Simulation summary

compound; space group; case; method; remark; result
tetragonal Ti3PdAu intermetallic; I4mm; -; r²SCAN; -; formation energy from the elements -0.41 eV/atom
orthorhombic Hg(NO3)I; Pnma; electron transport; HSE06 with spin–orbit coupling; -; "thermopower S with 1e+18 carriers/cm³ at 300 K -592 μV K⁻¹; thermopower S with 1e+19 carriers/cm³ at 300 K -396 μV K⁻¹; thermopower S with 1e+20 carriers/cm³ at 300 K -209 μV K⁻¹; thermopower S with 1e+21 carriers/cm³ at 300 K -53 μV K⁻¹"
triclinic BaGeB2S6; P1; -; r²SCAN; -; "largest thickness-shear coupling k² 7.1 %; maximum effective transverse piezoelectric coefficient e_31,f 0.66 C/m²; maximum piezoelectric energy-harvesting figure of merit (FOM) 4.7 GPa"
trigonal CaPdIrO6 (calcium palladium iridium oxide); P-31c; -; r²SCAN; without LO-TO splitting; maximum zone-center phonon frequency (no LO-TO splitting) 701 cm^-1
triclinic C4H6FKN2O6S; P-1; -; r2SCAN and r2SCAN+rVV10; -; static dielectric constant κ 4.5
rhombohedral GaAlAsP; R3m; electron transport; HSE06 with spin–orbit coupling; -; "thermopower S with 1e+18 carriers/cm³ at 900 K -655 μV K⁻¹; thermopower S with 1e+19 carriers/cm³ at 900 K -458 μV K⁻¹; thermopower S with 1e+20 carriers/cm³ at 900 K -266 μV K⁻¹; thermopower S with 1e+21 carriers/cm³ at 900 K -116 μV K⁻¹"
orthorhombic Sr3Al2Sn2 intermetallic; Immm; -; HSE06 with spin–orbit coupling; -; "intrinsic σ/τ at 300 K 120 ×10¹⁸ per Ω m s; intrinsic σ/τ at 600 K 120 ×10¹⁸ per Ω m s; intrinsic σ/τ at 900 K 120 ×10¹⁸ per Ω m s"
trigonal SrCaAg2P2 (strontium calcium silver phosphide); P-3m1; -; r²SCAN; -; "phonon contribution to the Helmholtz free energy (T = 50 K) 27 meV/atom; phonon contribution to the Helmholtz free energy (T = 100 K) 22 meV/atom; phonon contribution to the Helmholtz free energy (T = 200 K) 0.0 meV/atom; phonon contribution to the Helmholtz free energy (T = 298 K) -33 meV/atom; phonon contribution to the Helmholtz free energy (T = 600 K) -178 meV/atom; phonon contribution to the Helmholtz free energy (T = 1000 K) -430 meV/atom"
InVO(PO4); P-1; -; r2SCAN+U; -; "root mean square displacement (RMSD) of P along the crystallographic a axis at 298 K 0.064 Å; √⟨u_b²⟩ of P at 298 K 0.058 Å; rms displacement of P along c at 298 K 0.061 Å; root mean square displacement (RMSD) of O along the crystallographic a axis at 298 K 0.080 Å; √⟨u_b²⟩ of O at 298 K 0.079 Å; rms displacement of O along c at 298 K 0.080 Å"
2H-YCuO2; P63/mmc; electron transport; HSE06 with spin–orbit coupling; -; "thermopower S with 1e+18 carriers/cm³ at 900 K -718 μV K⁻¹; thermopower S with 1e+19 carriers/cm³ at 900 K -520 μV K⁻¹; thermopower S with 1e+20 carriers/cm³ at 900 K -324 μV K⁻¹; thermopower S with 1e+21 carriers/cm³ at 900 K -148 μV K⁻¹"
BaMg(SeO4)2; R-3; holes; r2SCAN with spin–orbit coupling; The holes are so heavy that they may hop rather than move in bands, which the calculation assumes; "highest power factor normalised by the relaxation time at 300 K 13 ×10¹⁰ W/(m K² s); highest power factor normalised by the relaxation time at 600 K 18 ×10¹⁰ W/(m K² s); highest power factor normalised by the relaxation time at 900 K 18 ×10¹⁰ W/(m K² s)"
monoclinic K2Pd2USe4 (potassium palladium uranium selenide); C2/m; at T = 300 K; r2SCAN+rVV10; "metallic, and in good metals electrons carry most of the heat; the lattice part leaves out scattering by electrons, so may be too high"; "phononic part of the thermal conductivity 1.2 W/mK; isotopically pure lattice thermal conductivity 1.3 W/mK; lattice thermal conductivity κ_L for 100 nm grains 0.92 W/mK; phononic thermal diffusivity 0.77 mm²/s; constant-volume heat capacity 1.62 MJ/(m³ K); heat-capacity-weighted anharmonic linewidth-to-frequency ratio in percent 3.5"
LiCaPb; P-6m2; -; PBEsol with spin–orbit coupling; -; "critical temperature for superconductivity with Coulomb parameter μ* = 0.10 0.00 K; critical temperature for superconductivity with Coulomb parameter μ* = 0.16 0.00 K"
rhombohedral GaAlO3 (gallium aluminum oxide); R32; -; r²SCAN; -; "α_a (300 K) 5.9 ×10⁻⁶ K⁻¹; coefficient of linear thermal expansion (CLTE) parallel to b at 300 K 5.9 ×10⁻⁶ K⁻¹; linear thermal expansion coefficient along the c axis at 300 K 7.3 ×10⁻⁶ K⁻¹"
monoclinic MgV2O6 (magnesium vanadium oxide); C2/c; at T = 600 K; r²SCAN; -; "median mean free path of heat-carrying phonons 1.8 nm; median speed of heat-carrying phonons 2.9 km/s; median τ of heat-carrying phonons 0.68 ps"
hexagonal Nd3CuGeS7; P63; -; r²SCAN; without LO-TO splitting; maximum zone-center phonon frequency (no LO-TO splitting) 426 cm^-1